Relaxed structures from a DFT study of an ordered monolayer of the alcohol C10H5F17O (R-OH → RO* + H*, R = 1H,1H,2H,2H-perfluorodecyl, H* on a surface anion) on bare anatase TiO2(101)

They can include metastable forms, forms that only their symmetry keeps from distorting, and reference structures, such as a clean host or a free molecule. Many lattices were held, and may come from another functional. Learned potentials proposed many of the starting structures, and made any amorphous part.

A slab (20 C, 34 F, 10 H, 50 O and 24 Ti atoms), relaxed in rev-vdW-DF2 with the first 18 atoms held:
138
Lattice="-9.4376 5.1237 0 -1.8875 -5.1237 0 0 0 48" pbc="T T F"
O -1.889 -3.598 1
O -7.552 1.525 1
O -3.777 1.525 1
O -7.552 -1.496 1.66
O -3.777 -1.496 1.66
O -9.44 3.627 1.66
Ti -5.664 -2.004 1.879
Ti -1.889 -2.004 1.879
Ti -7.551 3.12 1.879
Ti -1.89 -4.779 2.408
O -9.439 -0.04 2.402
O -5.664 -0.04 2.402
O -1.889 -0.04 2.402
Ti -7.552 0.345 2.408
Ti -3.777 0.345 2.408
O -5.664 -2.953 3.378
O -1.889 -2.953 3.378
O -7.552 2.171 3.378
O -7.553 -0.092 4.477
O -3.778 -0.091 4.473
O -9.436 5.034 4.47
Ti -1.886 -3.465 5.338
Ti -7.551 1.649 5.338
Ti -3.78 1.656 5.331
O -3.778 -3.057 5.391
O -9.437 2.067 5.393
O -5.664 2.064 5.397
O -5.666 -1.561 5.974
O -1.888 -1.56 5.978
Ti -3.78 -1.185 6.042
O -7.55 3.563 5.983
Ti -9.438 3.95 6.036
Ti -7.555 -1.179 6.053
O -1.888 -4.505 6.885
O -7.551 0.613 6.892
O -3.778 0.617 6.888
O -7.542 -1.604 8.034
O -3.786 -1.606 8.014
O -9.434 3.531 8.015
Ti -3.781 0.197 8.836
Ti -1.879 -4.924 8.864
Ti -7.549 0.183 8.865
O -9.436 0.584 8.922
O -5.664 0.583 8.935
O -1.891 0.581 8.921
O -1.884 -3.043 9.497
O -7.552 2.077 9.511
O -5.666 -3.058 9.553
Ti -3.777 -2.662 9.583
Ti -9.432 2.49 9.566
Ti -5.67 2.476 9.616
O -7.567 -0.876 10.439
O -3.779 -0.88 10.403
O -9.427 4.249 10.428
O -3.705 -3.112 11.547
O -9.44 2.011 11.531
O -5.724 2.009 11.577
Ti -3.762 -1.249 12.373
O -5.677 -0.879 12.422
O -1.877 -0.868 12.445
Ti -7.544 -1.294 12.477
O -9.442 -0.888 12.489
Ti -9.449 3.858 12.489
Ti -9.435 1.069 13.042
Ti -3.781 -4.021 13.138
O -3.769 0.602 13.111
Ti -5.669 1.054 13.14
O -1.876 -4.558 13.315
O -7.569 0.552 13.312
O -3.856 -2.335 13.92
O -9.447 2.683 13.942
O -5.614 2.698 13.974
H -5.176 -1.023 14.901
O -5.398 -0.086 15.13
O -2.069 0.247 15.174
H -2.972 0.004 15.469
H -2.408 -3.706 15.797
H -7.144 0.749 15.827
H -6.95 -0.976 16.218
C -6.421 -0.012 16.153
H -9.527 4.011 16.157
C -3.131 -4.399 16.253
C -0.533 -0.456 16.925
H -3.744 -3.835 16.972
F -9.604 0.316 17.098
H -5.164 1.296 17.333
F -3.963 -1.086 17.438
H -1.253 -1.049 17.509
C -5.825 0.427 17.485
C -10.753 0.052 17.831
C -5.049 -0.658 18.199
H -6.642 0.745 18.151
F -1.681 -3.868 18.412
F -5.844 -1.774 18.392
F -7.748 3.17 18.463
C -8.479 4.204 18.996
F -3.504 0.718 19.338
F -9.631 3.688 19.523
C -4.504 -0.191 19.588
F -8.522 0.454 19.647
F -3.038 -2.042 19.842
C -9.566 -0.262 20.174
F -5.527 0.447 20.234
C -3.939 -1.293 20.543
F -6.052 3.193 20.615
F -10.401 0.595 20.82
F -4.971 -2.093 20.94
C -7.097 3.836 21.213
F -2.063 -0.13 21.475
F -8.068 2.925 21.518
C -3.24 -0.726 21.834
F -7.504 0.262 22.249
F -2.308 -2.868 22.313
F -4.06 0.211 22.39
C -8.484 -0.64 22.557
C -2.926 -1.815 22.92
F -5.066 2.696 22.994
F -9.524 0.011 23.15
F -4.1 -2.248 23.465
C -7.907 -1.663 23.598
F -0.721 -1.214 23.607
F -7.035 2.649 24.016
C -2 -1.298 24.079
F -6.089 -0.394 24.488
F -2.412 -0.054 24.461
F -1.868 -3.525 24.937
C -7.256 -0.994 24.861
C -2.006 -2.227 25.341
F -8.093 -0.045 25.373
F -4.337 2.066 25.558
F -9.096 2.879 25.869
F -3.195 -2.084 25.992
C -6.927 -1.998 26.018
C -0.87 -1.936 26.376
F -6.171 2.68 26.605
F -0.879 -0.632 26.737
F -6.185 -1.352 26.944
F -1.083 -2.696 27.473

A slab (20 C, 34 F, 10 H, 50 O and 24 Ti atoms), relaxed in rev-vdW-DF2 with the first 18 atoms held:
138
Lattice="-5.6626 -5.1237 0 5.6626 -5.1237 0 0 0 48" pbc="T T F"
O -0.002 -8.722 1
O -1.889 -3.598 1
O 1.886 -3.598 1
O -1.889 -6.62 1.66
O 1.886 -6.62 1.66
O -0.002 -1.496 1.66
Ti -0.001 -7.128 1.879
Ti -1.889 -2.004 1.879
Ti 1.886 -2.004 1.879
Ti -0.002 -9.903 2.408
O -3.777 -5.164 2.402
O -0.002 -5.164 2.402
O 3.773 -5.164 2.402
Ti -1.89 -4.779 2.408
Ti 1.885 -4.779 2.408
O -0.001 -8.077 3.378
O -1.889 -2.953 3.378
O 1.886 -2.953 3.378
O -1.887 -5.206 4.471
O 1.888 -5.214 4.49
O -0.002 -0.087 4.482
Ti 0.005 -8.589 5.337
Ti 1.884 -3.489 5.332
Ti -1.888 -3.438 5.319
O -1.888 -8.174 5.39
O 1.889 -8.171 5.399
O -0.001 -3.048 5.395
O -3.776 -6.675 5.982
O -0.001 -6.679 5.986
O 3.776 -6.679 5.993
Ti -1.894 -6.306 6.021
Ti 1.883 -6.306 6.109
Ti 0.01 -1.173 6.062
O 0.008 -9.618 6.896
O -1.891 -4.485 6.882
O 1.882 -4.49 6.902
O -1.885 -6.69 8.009
O 0.003 -1.58 8.046
O 1.889 -6.704 8.062
Ti -1.888 -4.844 8.788
Ti 0.014 -10.037 8.864
Ti 1.879 -4.959 8.868
O -0.001 -4.511 8.94
O 3.776 -4.513 8.923
O -3.771 -4.513 8.956
O 0 -8.148 9.528
Ti -1.894 -7.77 9.525
O 1.892 -3.021 9.534
O -1.883 -3.025 9.555
Ti 0.02 -2.625 9.633
Ti 1.88 -7.78 9.763
O -1.897 -5.949 10.401
O 0.001 -0.839 10.448
O 1.888 -5.953 10.462
O -1.861 -8.161 11.533
O 1.856 -8.187 11.636
O 0.042 -3.068 11.592
Ti -1.889 -6.218 12.261
Ti 1.858 -6.455 12.485
O -3.777 -5.961 12.498
O -0.002 -5.993 12.473
O 3.77 -5.951 12.455
Ti 0.024 -1.243 12.469
Ti 3.777 -4.078 12.976
O -1.866 -4.485 13.134
Ti 0.044 -4.011 13.186
O -0.061 -9.621 13.297
O 1.926 -4.493 13.298
Ti -3.761 -4.105 13.493
O 1.868 -7.456 14.035
O -1.946 -7.449 14.016
O 0.034 -2.355 13.976
H -2.758 -7.203 14.51
H -0.604 -5.867 15.095
O -0.111 -5.017 15.121
O -3.75 -4.857 15.182
H 1.642 -4.252 15.832
H 0.486 -8.783 16.091
H 1.464 -6.008 16.079
C 0.935 -5.042 16.119
C -4.442 -4.446 16.344
H -0.186 -0.992 16.265
C 0.497 -0.52 16.992
H -3.717 -4.016 17.058
F -1.369 -6.363 17.215
H 1.238 -1.27 17.312
H -0.316 -3.866 17.417
C 0.363 -4.728 17.491
F 4.39 -4.279 17.82
C -0.384 -5.903 18.084
C 5.379 -5.179 18.206
H 1.179 -4.468 18.185
F -1.94 -1.759 18.2
F 0.483 -6.953 18.284
C -0.995 -1.188 19.021
F 0.559 -9.641 19.073
F -1.989 -4.554 19.148
F -0.05 -2.137 19.314
F -2.781 -7.18 19.397
C -1.069 -5.533 19.432
F 3.046 -4.915 20.067
C -1.794 -6.68 20.207
F -0.094 -5.009 20.238
F 2.256 -7.524 20.404
C 3.979 -5.873 20.368
F -0.883 -7.659 20.462
C 3.255 -7.015 21.179
F 4.937 -5.336 21.174
F -3.371 -5.269 21.298
F -1.491 -2.868 21.444
C -2.44 -6.23 21.568
F 1.534 -2.787 21.598
F 1.721 -5.568 22.297
C -3.139 -7.382 22.375
F -1.455 -5.703 22.351
F 0.909 -8.206 22.608
C 2.635 -6.549 22.553
F 3.456 -3.219 22.637
F 3.635 -6.046 23.331
C 1.911 -7.682 23.372
F -4.693 -5.951 23.491
F -2.839 -3.535 23.655
C 1.893 -1.803 23.742
F 0.17 -3.458 23.775
F -2.779 -6.419 24.532
F 0.341 -6.255 24.483
C 1.178 -2.945 24.537
C 1.283 -7.21 24.73
F 2.087 -3.926 24.812
F -0.443 -8.887 24.868
F 2.261 -6.688 25.524
C 0.574 -8.332 25.562
F -0.39 -1.562 25.733
F -4.216 -4.173 25.923
C 0.546 -2.521 25.904
F -0.048 -3.61 26.444
F 0.071 -7.765 26.682
F 1.488 -2.073 26.76

A slab (20 C, 34 F, 10 H, 50 O and 24 Ti atoms), relaxed in rev-vdW-DF2 with the first 18 atoms held:
138
Lattice="-9.4376 5.1237 0 -1.8875 -5.1237 0 0 0 48" pbc="T T F"
O -1.889 -3.598 1
O -7.552 1.525 1
O -3.777 1.525 1
O -7.552 -1.496 1.66
O -3.777 -1.496 1.66
O -9.44 3.627 1.66
Ti -5.664 -2.004 1.879
Ti -1.889 -2.004 1.879
Ti -7.551 3.12 1.879
Ti -1.89 -4.779 2.408
O -9.439 -0.04 2.402
O -5.664 -0.04 2.402
O -1.889 -0.04 2.402
Ti -7.552 0.345 2.408
Ti -3.777 0.345 2.408
O -5.664 -2.953 3.378
O -1.889 -2.953 3.378
O -7.552 2.171 3.378
O -7.551 -0.095 4.489
O -3.779 -0.092 4.482
O -9.438 5.035 4.467
Ti -1.891 -3.458 5.332
Ti -7.55 1.632 5.316
Ti -3.777 1.651 5.336
O -3.78 -3.058 5.398
O -9.435 2.065 5.391
O -5.666 2.064 5.401
O -5.666 -1.564 5.987
O -1.891 -1.561 5.976
O -7.55 3.567 5.982
Ti -9.431 3.944 6.027
Ti -7.557 -1.208 6.103
Ti -3.782 -1.182 6.061
O -1.893 -4.499 6.88
O -7.538 0.626 6.898
O -3.791 0.621 6.897
O -3.784 -1.59 8.036
O -9.44 3.541 7.999
O -7.545 -1.588 8.065
Ti -1.896 -4.895 8.837
Ti -7.549 0.187 8.804
Ti -3.782 0.202 8.857
O -9.435 0.602 8.907
O -1.898 0.597 8.93
O -5.67 0.594 8.982
O -5.673 -3.041 9.548
O -1.892 -3.036 9.514
O -7.546 2.099 9.52
Ti -9.424 2.49 9.538
Ti -3.788 -2.643 9.623
Ti -5.674 2.426 9.759
O -3.794 -0.86 10.435
O -9.441 4.272 10.397
O -7.56 -0.822 10.454
O -9.416 2.055 11.497
O -3.789 -3.085 11.568
O -5.665 2.106 11.674
Ti -7.572 -1.2 12.319
Ti -3.762 -1.24 12.436
O -9.455 -0.847 12.449
O -1.896 -0.844 12.424
Ti -9.444 3.915 12.386
O -5.678 -0.811 12.528
Ti -9.448 1.141 13.023
O -1.871 -4.514 13.186
Ti -3.795 -4.018 13.164
O -3.766 0.605 13.25
O -7.619 0.61 13.262
Ti -5.69 0.931 13.476
O -3.73 -2.369 13.946
O -9.529 2.768 13.905
O -5.719 2.839 14.035
H -1.384 -0.939 14.845
H -7.701 -1.967 14.95
O -1.696 -0.052 15.157
O -5.674 0.385 15.205
H -1.812 -4.164 15.637
H -4.014 -0.73 15.687
C -2.65 -4.674 16.146
H -5.584 -1.485 16.051
C -5.028 -0.527 16.063
H -9.253 3.631 16.392
H -3.203 -3.932 16.736
C -0.26 -0.7 17.018
F -9.304 -0.055 17.362
C -4.962 0.033 17.488
H -4.289 0.905 17.525
H -1.097 -1.137 17.583
H -5.958 0.352 17.834
F -3.323 -1.649 17.892
C -10.529 -0.229 18
C -4.449 -1.032 18.431
F -10.883 0.993 18.532
F -5.393 -2.032 18.588
F -8.203 2.659 18.63
C -8.429 3.896 19.175
F -8.001 -1.519 19.704
F -2.959 0.322 19.66
C -4.052 -0.489 19.839
F -9.604 3.85 19.876
C -9.132 -0.898 20.162
F -8.912 0.445 20.164
F -5.092 0.274 20.297
F -2.794 -2.435 20.369
C -3.705 -1.576 20.913
F -4.848 -2.267 21.201
F -8.018 2.507 21.623
C -7.508 3.772 21.639
F -1.953 -0.369 22.028
F -10.317 -0.503 22.183
F -7.352 -0.257 22.24
C -3.135 -1.013 22.264
F -5.506 2.644 22.278
C -8.111 -1.35 22.546
F -2.039 -3.064 22.805
F -4.04 -0.116 22.753
C -2.86 -2.118 23.348
F -4.041 -2.707 23.697
C -8.436 -1.32 24.079
F -7.531 2.888 24.33
F -0.851 -1.354 24.382
F -8.892 -0.074 24.408
F -6.113 -0.976 24.533
C -2.17 -1.576 24.653
F -5.076 2.134 24.942
C -7.209 -1.65 24.993
F -2.745 -0.395 25.025
F -2.029 -3.841 25.425
C -2.274 -2.569 25.861
F -3.537 -2.511 26.372
C -7.397 -1.254 26.495
F -7.375 0.087 26.649
F -9.448 2.545 26.667
C -1.274 -2.276 27.027
F -6.68 3.388 26.97
F -6.382 -1.784 27.213
F -1.331 -0.973 27.389
F -1.612 -3.039 28.091

A slab (10 C, 17 F, 5 H, 33 O and 16 Ti atoms), relaxed in rev-vdW-DF2 with the first 12 atoms held:
81
Lattice="1.8875 5.1237 0 -7.5501 0 0 0 0 48" pbc="T T F"
O -3.777 1.525 1
O -0.002 1.525 1
O -5.664 3.627 1.66
O -1.889 3.627 1.66
Ti -3.776 3.12 1.878
Ti -0.001 3.12 1.878
Ti -3.777 0.345 2.408
Ti -0.002 0.345 2.408
O -3.777 5.083 2.402
O -0.002 5.083 2.402
O -3.776 2.171 3.378
O -0.001 2.171 3.378
O -5.666 5.036 4.471
O -1.891 5.033 4.478
Ti -3.78 1.652 5.335
Ti -0.006 1.662 5.336
O -5.666 2.069 5.392
O -1.893 2.069 5.394
O -3.78 3.567 5.98
O -0.005 3.566 5.977
Ti -5.666 3.949 6.035
Ti -1.894 3.944 6.055
O -3.78 0.619 6.891
O -0.01 0.621 6.886
O -5.674 3.532 8.014
O -1.892 3.527 8.035
Ti -3.785 0.189 8.857
Ti -0.014 0.209 8.854
O -5.673 0.594 8.918
O -1.9 0.589 8.936
O -3.786 2.082 9.521
O -0.012 2.08 9.526
Ti -5.669 2.486 9.564
Ti -1.903 2.476 9.624
O -5.673 4.255 10.419
O -1.911 4.259 10.433
O -5.665 2.027 11.534
O -1.899 2.018 11.579
Ti -5.682 3.891 12.436
Ti -1.905 3.867 12.45
O -3.792 4.274 12.463
O -0.02 4.273 12.459
Ti -5.678 1.111 13.066
Ti -1.909 1.092 13.181
O -3.807 0.589 13.298
O -0.001 0.589 13.256
O -5.7 2.747 13.93
O -1.933 2.758 13.949
O -1.719 0.203 15.243
H 0.826 4.599 15.178
H -1.531 4.14 15.518
H -3.811 1.659 15.621
F -5.82 0.158 15.84
C -0.936 4.881 16.072
C -3.661 0.973 16.471
C -5.02 0.491 16.933
F -6.388 2.443 16.981
H -0.516 4.405 16.967
H -3.172 1.539 17.276
F -3.01 4.45 17.674
C -5.826 1.511 17.81
F -0.14 0.011 17.951
F -1.091 2.498 18.418
F -4.95 2.154 18.645
C -6.936 0.862 18.714
C -0.356 1.889 19.396
F -6.314 0.149 19.692
F -2.258 0.496 19.724
F 0.398 2.831 20.037
C -1.369 1.264 20.43
F -2.715 3.238 20.399
F -0.705 0.471 21.313
F -4.277 1.201 21.34
C -2.168 2.332 21.26
C -3.315 1.736 22.147
F -1.292 2.978 22.086
F -4.519 3.805 22.369
F -2.808 0.75 22.943
C -4.024 2.771 23.084
F -5.049 2.144 23.705
F -3.177 3.248 24.019

A slab (10 C, 17 F, 5 H, 33 O and 16 Ti atoms), relaxed in rev-vdW-DF2 with the first 12 atoms held:
81
Lattice="1.8875 5.1237 0 -7.5501 0 0 0 0 48" pbc="T T F"
O -3.777 1.525 1
O -0.002 1.525 1
O -5.664 3.627 1.66
O -1.889 3.627 1.66
Ti -3.776 3.12 1.878
Ti -0.001 3.12 1.878
Ti -3.777 0.345 2.408
Ti -0.002 0.345 2.408
O -3.777 5.083 2.402
O -0.002 5.083 2.402
O -3.776 2.171 3.378
O -0.001 2.171 3.378
O -5.666 5.034 4.479
O -1.889 5.036 4.471
Ti -3.781 1.663 5.335
Ti -0.004 1.652 5.336
O -5.667 2.069 5.395
O -1.891 2.069 5.393
O -3.779 3.566 5.976
O -0.004 3.567 5.983
Ti -1.889 3.948 6.035
Ti -5.668 3.945 6.057
O -3.784 0.622 6.886
O -0.003 0.619 6.892
O -5.662 3.528 8.035
O -1.9 3.534 8.013
Ti -3.787 0.214 8.851
Ti -0.006 0.192 8.856
O -5.671 0.591 8.937
O -1.896 0.598 8.914
O -3.784 2.081 9.532
O -0.007 2.085 9.517
Ti -5.675 2.479 9.627
Ti -1.89 2.487 9.562
O -5.686 4.263 10.433
O -1.89 4.259 10.416
O -1.875 2.031 11.531
O -5.679 2.024 11.581
Ti -1.902 3.901 12.424
O -3.793 4.282 12.444
Ti -5.676 3.871 12.454
O -0.011 4.278 12.47
Ti -1.898 1.122 13.067
O -3.771 0.597 13.239
Ti -5.677 1.094 13.181
O -0.029 0.596 13.3
O -1.939 2.762 13.923
O -5.689 2.759 13.954
H -3.02 4.473 15.114
O -5.492 0.137 15.212
H 0.046 1.708 15.549
H -5.348 4.172 15.581
F -2.076 0.404 15.898
C -4.708 4.913 16.086
C 0.179 1.062 16.43
C -1.193 0.674 16.946
H -4.29 4.462 16.999
F -1.945 2.915 17.133
H -6.844 1.648 17.197
F -4.214 1.737 17.499
F 0.775 4.635 17.684
C -1.851 1.754 17.853
C -3.272 1.415 18.441
F -3.364 0.085 18.701
F -0.994 1.966 18.905
F -5.778 2.994 19.317
F -3.204 3.482 19.606
C -3.592 2.185 19.772
F -5.599 0.915 20.057
C -5.106 2.181 20.18
F -2.873 1.625 20.787
F 0.306 4.093 21.194
F -0.078 1.94 21.618
C -5.364 2.681 21.649
C 0.688 3.022 21.949
F -4.614 3.802 21.869
F -4.966 1.705 22.516
C 0.372 3.385 23.437
F -0.934 3.727 23.521
F 1.122 4.434 23.842
F 0.596 2.338 24.258

A slab (10 C, 17 F, 5 H, 33 O and 16 Ti atoms), relaxed in rev-vdW-DF2 with the first 12 atoms held:
81
Lattice="1.8875 5.1237 0 -7.5501 0 0 0 0 48" pbc="T T F"
O -3.777 1.525 1
O -0.002 1.525 1
O -5.664 3.627 1.66
O -1.889 3.627 1.66
Ti -3.776 3.12 1.878
Ti -0.001 3.12 1.878
Ti -3.777 0.345 2.408
Ti -0.002 0.345 2.408
O -3.777 5.083 2.402
O -0.002 5.083 2.402
O -3.776 2.171 3.378
O -0.001 2.171 3.378
O -5.665 5.037 4.473
O -1.892 5.034 4.488
Ti -3.78 1.642 5.316
Ti -0.004 1.663 5.335
O -5.664 2.067 5.396
O -1.894 2.073 5.395
O -3.779 3.571 5.985
O -0.004 3.563 5.982
Ti -5.662 3.948 6.042
Ti -1.896 3.923 6.097
O -3.763 0.632 6.895
O -0.022 0.631 6.886
O -5.67 3.553 8.015
O -1.89 3.545 8.061
Ti -3.782 0.21 8.803
Ti -0.006 0.236 8.852
O -5.666 0.622 8.907
O -1.898 0.614 8.972
O -3.778 2.106 9.543
O -0.01 2.102 9.533
Ti -5.66 2.508 9.572
Ti -1.901 2.449 9.737
O -5.664 4.288 10.412
O -1.907 4.316 10.436
O -5.685 2.067 11.522
O -1.877 2.131 11.675
Ti -1.904 3.953 12.312
Ti -5.664 3.937 12.431
O -3.788 4.296 12.44
O -0.015 4.37 12.458
Ti -5.691 1.152 13.06
O -3.831 0.628 13.267
O 0.026 0.618 13.26
Ti -1.947 0.979 13.421
O -5.693 2.784 13.905
O -1.875 2.889 14.015
H -1.887 3.249 14.921
O -1.836 0.491 15.183
H -5.525 4.079 15.568
H -0.197 1.634 15.728
F -5.319 0.307 15.889
C -0.841 0.826 16.128
C -5.652 4.712 16.46
H -1.329 1.205 17.042
F -3.493 2.894 17.005
C -4.286 5.118 16.955
H 1.402 4.099 17.227
F -1.214 3.854 17.448
F -6.25 1.128 17.739
C -3.582 4.016 17.789
C -2.137 4.346 18.338
F -3.846 0.566 18.427
F -4.403 3.737 18.85
F 0.285 2.722 19.474
F -2.292 2.431 19.742
C -1.854 3.724 19.75
F 0.228 4.909 19.834
C -0.343 3.714 20.169
F -2.554 4.439 20.678
F -5.335 3.842 21.42
F -6.028 1.739 21.64
C -0.125 3.466 21.705
F -0.986 2.489 22.121
C -6.218 3.022 22.063
F -0.407 4.621 22.376
C -5.87 3.068 23.586
F -4.653 2.507 23.763
F -5.826 4.339 24.037
F 0.769 2.373 24.303

A slab (20 C, 34 F, 10 H, 82 O and 40 Ti atoms), relaxed in rev-vdW-DF2 with the first 30 atoms held:
186
Lattice="-7.5501 -10.2475 0 5.6626 -5.1237 0 0 0 48" pbc="T T F"
O -1.89 -13.846 1
O -3.777 -8.722 1
O -0.002 -8.722 1
O -1.89 -3.598 1
O 1.886 -3.598 1
O -3.777 -11.744 1.66
O -0.002 -11.744 1.66
O -1.889 -6.62 1.66
O 1.886 -6.62 1.66
O -0.002 -1.496 1.66
Ti -1.889 -12.252 1.878
Ti -3.776 -7.128 1.878
Ti -0.001 -7.128 1.878
Ti 3.774 -7.128 1.878
Ti 1.886 -2.004 1.878
Ti -1.89 -15.026 2.408
O -5.664 -10.288 2.402
O -1.889 -10.288 2.402
Ti -3.777 -9.903 2.408
Ti -0.002 -9.903 2.408
O -3.777 -5.164 2.402
O -0.002 -5.164 2.402
O 3.773 -5.164 2.402
Ti -1.89 -4.779 2.408
Ti 1.885 -4.779 2.408
O -1.889 -13.2 3.378
O -3.776 -8.077 3.378
O -0.002 -8.077 3.378
O -1.889 -2.953 3.378
O 1.886 -2.953 3.378
O -3.775 -10.34 4.489
O 0 -10.337 4.475
O -1.89 -5.219 4.483
O 1.884 -5.209 4.474
O 0.002 -0.086 4.472
Ti -1.887 -13.707 5.335
Ti -3.776 -8.606 5.317
Ti 0 -8.586 5.337
Ti -1.89 -3.487 5.318
Ti 1.884 -3.461 5.337
O -3.776 -13.295 5.393
O -5.661 -8.18 5.395
O -1.891 -8.181 5.395
O 1.889 -8.181 5.394
O -0.004 -3.057 5.396
O -5.665 -11.803 5.983
O -1.886 -11.808 5.99
Ti 0.006 -11.423 6.044
O -3.776 -6.681 5.986
O 0 -6.683 5.978
O 3.774 -6.681 5.975
Ti 1.891 -6.299 6.041
Ti -0.01 -1.176 6.036
Ti -3.777 -11.448 6.097
Ti -1.892 -6.327 6.091
O -1.907 -14.741 6.888
O -3.764 -9.618 6.898
O -0.013 -9.62 6.891
O -1.893 -4.505 6.89
O 1.901 -4.494 6.891
O 0.001 -11.829 8.02
O 1.874 -6.701 8.012
O 0.016 -1.575 8.01
O -3.779 -11.833 8.064
O -1.88 -6.721 8.061
Ti -3.775 -10.051 8.805
Ti -1.892 -4.941 8.808
Ti -1.885 -15.143 8.851
Ti 0.001 -10.029 8.859
O 1.886 -9.654 8.921
O -5.658 -9.637 8.916
Ti 1.88 -4.903 8.86
O -0.005 -4.522 8.917
O -1.893 -9.647 8.97
O 3.773 -4.517 8.971
O -1.887 -13.277 9.532
O 0 -8.164 9.544
O -3.769 -8.149 9.548
O -1.892 -3.018 9.462
Ti 1.898 -7.753 9.564
Ti -5.649 -7.75 9.576
O 1.884 -3.038 9.56
Ti -0.018 -2.626 9.556
Ti -3.775 -12.934 9.744
Ti -1.892 -7.815 9.74
O -3.78 -11.064 10.446
O -0.007 -11.1 10.425
O 1.872 -5.985 10.417
O -1.899 -5.947 10.446
O -0.005 -0.852 10.412
O -5.668 -8.201 11.527
O 1.945 -8.212 11.52
O -0.077 -3.078 11.508
O -3.74 -13.256 11.668
O -1.86 -8.157 11.678
Ti -3.786 -11.437 12.316
Ti -1.891 -6.36 12.326
Ti 0.008 -11.463 12.444
O -5.673 -11.091 12.427
Ti 1.859 -6.354 12.449
O -3.773 -5.974 12.446
O -0.018 -5.976 12.445
Ti -0.003 -1.211 12.428
O -1.892 -11.039 12.496
O 3.754 -5.92 12.481
Ti 1.913 -9.14 13.05
Ti -0.043 -3.998 13.038
Ti -5.674 -9.128 13.056
O 1.82 -4.514 13.241
O -1.865 -14.778 13.268
O -3.819 -9.646 13.289
O 0.043 -9.647 13.255
O -1.889 -4.544 13.314
Ti 3.728 -4.174 13.438
Ti -1.911 -9.311 13.473
O -0.022 -12.625 13.917
O 1.851 -7.512 13.906
O 0.002 -2.378 13.893
O -3.819 -12.514 14.02
O -1.934 -7.403 14.042
H -4.009 -12.18 14.916
H -2.202 -7.087 14.924
O -1.778 -9.812 15.221
O 3.798 -4.716 15.165
H -0.365 -0.956 15.502
H -0.266 -11.134 15.612
H 0.447 -8.508 15.592
F -3.593 -5.363 15.603
H -1.585 -13.723 15.705
F -5.475 -10.395 15.772
C 4.761 -5.274 16.03
C -0.77 -10.277 16.092
C 0.275 -9.185 16.445
F 3.259 -8.228 16.389
C -1.803 -14.44 16.514
C 1.573 -9.882 16.771
F -4.473 -8.306 16.827
C -6.165 -9.969 16.915
H 4.241 -5.723 16.89
H -1.249 -10.639 17.016
F -1.408 -5.754 17.055
F 0.223 -3.696 17.145
H -0.041 -8.577 17.304
H -2.218 -13.88 17.364
C 2.746 -9.039 17.36
F -6.399 -11.111 17.653
F 1.343 -10.901 17.676
C -5.179 -9.054 17.723
F -3.599 -10.816 17.905
C -1.748 -4.778 17.959
F 2.63 -4.413 18.223
F -2.269 -8.415 18.336
C -0.449 -3.966 18.301
F 2.244 -8.254 18.363
F -5.914 -8.208 18.516
C -4.185 -9.828 18.653
F 0.612 -6.034 18.838
F -0.809 -2.79 18.895
F -2.181 -5.375 19.108
C -3.068 -8.944 19.315
C 0.509 -4.744 19.275
C 1.949 -4.136 19.377
F 1.844 -2.785 19.512
F 4.913 -5.132 19.576
F -1.653 -10.832 19.684
F -4.894 -10.395 19.672
F -0.008 -8.785 19.827
F -3.68 -7.927 19.984
F -3.034 -13.31 20.206
C -2.142 -9.725 20.319
F -0.035 -4.74 20.527
C 4.31 -4.366 20.512
C 2.78 -4.681 20.589
F 2.646 -6.039 20.659
C -0.915 -8.895 20.843
F -1.328 -7.645 21.197
F -2.885 -10.119 21.393
F 2.101 -9.193 21.439
F 4.875 -4.629 21.709
F 2.304 -4.124 21.737
F -0.015 -10.878 21.843
C -0.197 -9.545 22.076
C 1.202 -8.929 22.411
F 1.101 -7.59 22.571
F -0.984 -9.387 23.177
F 1.645 -9.473 23.565
